When Sc2 Se2 Te1 [Immm] (+1% biaxial strain parallel to (001)) is calculated with r2SCAN0, the computed band gap is 2.43 eV.

When As2 Ca1 O8 Ti1 [P-3] is calculated with PBEsol, the computed band gap is 2.16 eV.

When Sb2 Sn1 Te4 [R-3m] (6 GPa) is calculated with HSEsol, the computed band gap is 0.00 eV.

We ran HSE06+D3(BJ) on Br1 C1 N1 [I4mm] and found that its computed band gap is 6.28 eV.

When F2 I1 La1 [R-3m] (+3% biaxial strain parallel to (0001)) is calculated with EV93, the computed band gap is 2.89 eV.

When cubic CsPbF3 [Pm-3m] is calculated with HSE06@PBE, the computed band gap is 3.75 eV.

We ran HSE06@PBE on F6 K2 Sn1 [Fm-3m] and found that its computed band gap is 7.93 eV.

When Al1 Ta1 Zr1 [P6_3/mmc] is calculated with PBEsol, the computed band gap is 0.00 eV.

We ran PBEsol on ordered HfIrCoIn0.5Ga0.5 [P-4m2] (+1% biaxial strain parallel to (001)) and found that its computed band gap is 0.00 eV.

We ran HSE06 on As1 Co1 Rh2 [I4/mmm] and found that its computed band gap is 0.00 eV.

When PbPtO4 [I41md] (on the lattice of SnPtO4) is calculated with B3PW91, the computed band gap is 2.64 eV.

We ran r2SCAN on IrCo2PtAl4 [R-3m] and found that its computed band gap is 0.00 eV.

We ran HSEsol on Cr1 F5 Ni1 [C2/c] and found that its computed band gap is 4.61 eV.

We ran PBEsol on Ti2Ir [Fd-3m] (-1.2% biaxial strain in the (111) plane) and found that its computed band gap is 0.00 eV.

We ran HSE06@PBE on InAlS3 [R3c] (-1% biaxial strain in the (0001) plane) and found that its computed band gap is 2.73 eV.

When Co1 V11 [Immm] (-1.2% axial strain in the [001] direction) is calculated with r2SCAN, the computed band gap is 0.00 eV.